[r²SCAN+rVV10] densified a-SiO2, one Xe atom, lowest-energy site in one cell, centered 2.68 Å from the nearest atom of the pristine glass, shortest contact Xe–O 3.12 Å (remark: not checked against measurements; the glass is a bond-switching model): binding energy of the dissolved species in the host (free gas as zero, negative if bound) = 0.15 eV, vibrational zero-point contribution to the solution energy E_sol = 0.01 eV
[harmonic transition-state theory on optB88-vdW//rev-vdW-DF2] CH* → C* + H* on the Si-terminated (110) surface of Mo3Si (remark: the same calculation in rev-vdW-DF2 missed its lab check on barriers): log10(kf/s⁻¹) at 200 °C = 0.0, log10(kf/s⁻¹) at 300 °C = 2.3, log10(kf/s⁻¹) at 400 °C = 3.9, log10 of the reverse rate coefficient in s⁻¹ per surface site at 300 °C, for unit coverages of the reacting species = 11.5
[transition-state theory on r²SCAN+rVV10] Mo(110) (clean surface), reaction MoOCl4 → MoOCl3* + Cl* at a full inhibitor layer of 3-hexyne (bound by hexyne → C6H9* + ½ H2; 3.3 per nm²), less one molecule per cell,, cell footprint 1.54 nm², gas pressure set to 10 Pa (remark: not checked against measurements; an upper limit; other bonds change too; with estimated vibrations): log10(r_net / s⁻¹) per site at 250 °C, competing reactions neglected = 4.2, log10(r_net / s⁻¹) per site at 400 °C, competing reactions neglected = 4.1, log10(r_net / s⁻¹) per site at 550 °C, competing reactions neglected = 4.1
[PBE0-D3(BJ)] gaseous CdMe2: Cd-L bond length (L bound through C) = 2.111 Å, IAO partial charge of the central Cd atom = 1.11 e, q_Bader(Cd), central atom = 0.73 e
[transition-state theory on HSE06-D3(BJ)//r²SCAN+rVV10] Ga-adatom-stabilized clean GaN(000-1)-(2×2) surface, reaction C3H8(g) → CH(CH3)2* + H* (dissociative adsorption; CH(CH3)2 goes to the Ga adatom and H to the N rest atom) at an adatom and the nearest rest atom (bare Ga and bare N), 1.05 nm² surface cell (remark: r2SCAN+rVV10 missed its lab check on barriers): log10 r (r in s⁻¹ per free site), from the gas phase at 1 Torr and 700 °C = -0.9, log10 r (r in s⁻¹ per free site), from the gas phase at 1 Torr and 900 °C = -0.3, log10 r (r in s⁻¹ per free site), from the gas phase at 1 Torr and 1100 °C = 0.1, common logarithm of the rate constant in s⁻¹ for the adsorbed reactant to cross the barrier at 700 °C = 7.2, common logarithm of the rate constant in s⁻¹ for the adsorbed reactant to cross the barrier at 900 °C = 8.1, common logarithm of the rate constant in s⁻¹ for the adsorbed reactant to cross the barrier at 1100 °C = 8.7
[PBEsol] orthorhombic ZrNbP (Pnma), structure optimized with r2SCAN, axes chosen so that c > a > b: mean Fermi velocity vF = 3.96 ×10⁵ m/s
[r2SCAN] a-In–Ga–Zn–O with cation ratio In:Ga:Zn = 1:3:6, In atom (bonded to 5 O at 2.08 to 2.63 Å), sample 2, generated by quenching, no defect introduced (remark: such values missed their lab check, which had only other elements; a learned potential made the glass): ¹¹⁵In quadrupolar coupling constant C_Q = 243 MHz, quadrupole asymmetry parameter η = 0.66
[detailed balance with unit sticking on optB88-vdW//rev-vdW-DF2] SiF4/Ir(111) (remark: the same calculation in rev-vdW-DF2 missed its lab check on binding energies): base-10 logarithm of the desorption rate constant in s⁻¹ at 200 °C = 12.1, base-10 logarithm of the desorption rate constant in s⁻¹ at 300 °C = 12.5, base-10 logarithm of the desorption rate constant in s⁻¹ at 400 °C = 12.7